DFT results

amorphous SiOₓ (x = 1.5) containing one interstitial Rh atom, charge state +1, EF at midgap, averaged over the lowest-energy site of each cell / r2SCAN (remark: not checked against measurements; the glass is a bond-switching model; the glass settled further in some cells) / E_sol (ref. bulk Rh): 1.79 eV / solution energy relative to a free Rh atom: -3.62 eV
trinickel silicide [#221], Ag-for-Si substitution, chemical-potential range limited by precipitation of the pure elements or by vacancies forming spontaneously, without other compounds as competing phases / PBEsol on r2SCAN geometries (remark: not checked against measurements) / solution energy of Ag under Ni-rich conditions, relative to bulk Ag: 1.48 eV / solution energy of Ag under Si-rich conditions, relative to bulk Ag: 3.60 eV
added Ni atom in a-InGaZnO₄, charge state +3, EF at midgap, averaged over the lowest-energy site of each cell / HSE06 on r2SCAN geometries (remark: not checked against measurements; a learned potential made the glass) / solution energy relative to a free Ni atom: -5.53 eV
tantalum nitride [#187], Bi-for-Ta substitution, chemical-potential range limited by precipitation of the pure elements or by vacancies forming spontaneously, without other compounds as competing phases / RPBE on r2SCAN geometries (remark: not checked against measurements) / solution energy of Bi under Ta-rich conditions, relative to bulk Bi: 6.83 eV / solution energy of Bi under N-rich conditions, relative to bulk Bi: 4.94 eV
an extra Ir atom in amorphous Nb2O5, charge -1, Fermi level at mid-gap, mean over cells' lowest sites / r2SCAN (remark: not checked against measurements; a learned potential made the glass; the glass settled further in some cells) / E_sol (ref. bulk Ir): 3.74 eV / solution energy relative to a free Ir atom: -3.36 eV
MoP [P-6m2], Cd on P's site, rich limits set by the pure elements or spontaneous vacancies, ignoring other compounds / RPBE on r2SCAN geometries (remark: not checked against measurements) / solution energy of Cd under Mo-rich conditions, relative to bulk Cd: 2.62 eV / solution energy of Cd under P-rich conditions, relative to bulk Cd: 3.87 eV
an extra Co atom in amorphous SnO2, charge +3, Fermi level at mid-gap, mean over cells' lowest sites / PBEsol on r2SCAN geometries (remark: not checked against measurements; a learned potential made the glass) / E_sol (ref. bulk Co): -2.24 eV / solution energy relative to a free Co atom: -8.06 eV
Ta₄N₅ [#87], K-for-Ta substitution / PBEsol on r2SCAN geometries (remark: not checked against measurements) / dissolution energy of K with elemental bulk K and Ta as reference states: 5.60 eV
trimolybdenum silicide [#223], Rh-for-Si substitution / RPBE on r2SCAN geometries (remark: not checked against measurements) / dissolution energy of Rh with elemental bulk Rh and Si as reference states: 1.19 eV
zirconium carbide [#225], Hf-for-Zr substitution, chemical-potential range limited by precipitation of the pure elements or by vacancies forming spontaneously, without other compounds as competing phases / PBEsol on r2SCAN geometries (remark: not checked against measurements) / solution energy of Hf under Zr-rich conditions, relative to bulk Hf: -1.02 eV / solution energy of Hf under C-rich conditions, relative to bulk Hf: -1.99 eV
titanium diboride [#191], Pt-for-Ti substitution / r2SCAN (remark: not checked against measurements; may not be converged with the cell's size) / dissolution energy of Pt with elemental bulk Pt and Ti as reference states: 6.12 eV
V2N [P-31m], F trapped at a vacancy of V, F next to 3 V and 1 N, including the vacancy's formation, F taken from F2 gas, removed V referred to the pure element / PBEsol on rescaled r2SCAN geometries (remark: not checked against measurements) / energy of solution ΔE_sol (ZPE not included): 0.77 eV / heat of solution with the ZPE correction calculated in r2SCAN: 0.79 eV
extra Sn atom in H-free amorphous silicon oxycarbide with 9% C, charge state +1, EF at midgap, averaged over the lowest-energy site of each cell / DD-PBE0 on r2SCAN geometries (remark: not checked against measurements; the glass is a bond-switching model; the glass settled further in some cells) / solution energy relative to a free Sn atom: -1.02 eV
Ti5Si3 [P63/mcm], interstitial Cr / PBEsol on r2SCAN geometries (remark: not checked against measurements) / dissolution energy of Cr, referenced to bulk Cr: 2.36 eV
ruthenium aluminide [#221], vanadium-for-Al substitution / PBEsol on r2SCAN geometries (remark: not checked against measurements) / dissolution energy of V with elemental bulk V and Al as reference states: 0.02 eV
titanium trialuminide [#139], Bi-for-Ti substitution / RPBE on r2SCAN geometries (remark: not checked against measurements) / dissolution energy of Bi with elemental bulk Bi and Ti as reference states: 3.87 eV
added Sr atom in a-AlN, charge state +2, EF at midgap, averaged over the lowest-energy site of each cell / r2SCAN (remark: not checked against measurements; a learned potential made the glass; the glass settled further in some cells) / E_sol (ref. bulk Sr): 0.23 eV / solution energy relative to a free Sr atom: -1.60 eV
tantalum [#136], S in an interstitial position, ground-state site, S–Ta coordination number 7, sulfur uptake from H₂S with H₂ evolution / PBEsol on rescaled r2SCAN geometries (remark: not checked against measurements) / energy of solution ΔE_sol (ZPE not included): -0.49 eV / heat of solution with the ZPE correction calculated in r2SCAN: -0.55 eV
vanadium nitride [#187], Os-for-vanadium substitution / RPBE on r2SCAN geometries (remark: not checked against measurements) / dissolution energy of Os with elemental bulk Os and V as reference states: 3.63 eV
NiSi2 [Fm-3m], Al on Si's site / PBEsol on r2SCAN geometries (remark: not checked against measurements) / dissolution energy of Al with elemental bulk Al and Si as reference states: -0.62 eV
Mo [Im-3m], Sb on Mo's site / r2SCAN (remark: not checked against measurements) / dissolution energy of Sb, referenced to bulk Sb: 0.70 eV
an extra Ir atom in amorphous Ta3N5, charge -1, Fermi level at mid-gap, mean over cells' lowest sites / r2SCAN (remark: not checked against measurements; a learned potential made the glass; charge or spin leaves the guest in some cells) / E_sol (ref. bulk Ir): 1.37 eV / solution energy relative to a free Ir atom: -5.73 eV
added Mn atom in a-Si₂N₂O, net charge 0, mean of per-cell minimum-energy sites / HSE06 on r2SCAN geometries (remark: not checked against measurements; a learned potential made the glass; the guest binds to a flaw of the glass in some cells; the glass settled further in some cells) / solution energy relative to a free Mn atom: -2.03 eV
platinum dialuminide [#225], Ir-for-Al substitution / PBEsol on r2SCAN geometries (remark: not checked against measurements) / dissolution energy of Ir with elemental bulk Ir and Al as reference states: 1.79 eV